Simulation summary

We ran r2SCAN on r2SCAN+rVV10 geometries on an O atom (in a molecule with no bond to the surface; bonded to 2 H; accepting 2 H bonds from O, donating an H bond to O) of intact adsorbed H2O on α-cristobalite SiO2(101) surface with 4.9 single silanol groups per nm² (areal coverage of 0.61 per square nanometer) and found that its Bader charge of O (ground state) is -1.28 e, its Bader charge of O (with the core hole, counting its charge) is -1.11 e and its adsorbate's gain of Bader electrons with the core hole (which overstates the charge transfer) is 0.14. We ran r²SCAN on C on Al's site next to N on O's site in alpha-Al2O3 (R-3c) (charge 0, atom: O with 1 C at 1.36 Å and 2 Al at 1.97 to 2.21 Å, 1.4 Å from the defect) and found that its Bader charge of O (ground state) is -1.40 e and its change in the Bader charge of O (from the perfect crystal) is 0.27 e. We ran r²SCAN on Sn at the Hf position in m-hafnium dioxide (charge -2, atom: O with 2 Hf at 1.98 to 2.07 Å and 1 Sn at 2.16 Å, 2.2 Å from the defect) and found that its Bader charge of O (ground state) is -1.29 e and its change in the Bader charge of O (from the perfect crystal) is 0.00 e. When a Ga-on-Zn antisite in indium gallium zinc oxide (P2/m) (Ga and Zn ordered in rows, charge +1, atom: O with 3 Ga at 1.90 to 1.95 Å and 1 Zn at 2.42 Å, 1.9 Å from the defect) is calculated with r²SCAN, the Bader charge of O (ground state) is -1.31 e and the change in the Bader charge of O (from the perfect crystal) is -0.01 e.